formula & space group & theory & energy of formation [eV per atom] \\
\hline
CuSbCl4 & P2/m, #10 & PBE+D3(BJ) & -0.70 \\